Computed values

Q: What does r2SCAN give for tetragonal Cu2 Ga1 In1 S4 [I-42m]?
A: The modulus of rigidity is 32 GPa and the elastic modulus is 86 GPa.

Q: What does r2SCAN give for hexagonal Hf2 Ni9 Zr1 [P6_3/mmc]?
A: The modulus of rigidity is 91 GPa and the elastic modulus is 237 GPa.

Task: estimate the r2SCAN result for orthorhombic B4 Ni1 Rh4 Y2 [Fmmm].
Answer: modulus of rigidity 99 GPa and elastic modulus 251 GPa

Task: estimate the r²SCAN+rVV10 result for alpha-boron trioxide.
Answer: modulus of rigidity 58 GPa and elastic modulus 131 GPa
Measurements on B2O3 (amorphous) find a shear modulus of 6.8 GPa (glass, listed for glass transition range) and a Young's modulus of 17.4 GPa (293 K).

Q: What does r2SCAN give for Sr7V8O24 [Pm-3m]?
A: The modulus of rigidity is 123 GPa and the elastic modulus is 306 GPa.

Task: estimate the r2SCAN result for tetragonal Sc2 Sn1 [I4/mmm].
Answer: modulus of rigidity 40 GPa and elastic modulus 101 GPa

Q: What does r2SCAN give for rhombohedral Al1 B2 O6 Sc1 [R-3]?
A: The modulus of rigidity is 112 GPa and the elastic modulus is 284 GPa.

Q: What does r2SCAN give for rhombohedral Li1 N2 Sb1 [R-3m]?
A: The modulus of rigidity is 77 GPa and the elastic modulus is 189 GPa.

Q: What does r²SCAN+rVV10 give for triclinic Mo5 S16 [P1]?
A: The modulus of rigidity is 17 GPa and the elastic modulus is 44 GPa.

Task: estimate the r²SCAN+U+rVV10 result for Cu9Si12CO32F6 [P-1].
Answer: modulus of rigidity 23 GPa and elastic modulus 58 GPa

Q: What does r²SCAN+U give for cubic Ca2 Cu3 Mn3 O24 Tc8 [Pm-3]?
A: The modulus of rigidity is 91 GPa and the elastic modulus is 239 GPa.

Task: estimate the r2SCAN result for rhombohedral potassium ferrite [R3].
Answer: modulus of rigidity 15 GPa and elastic modulus 37 GPa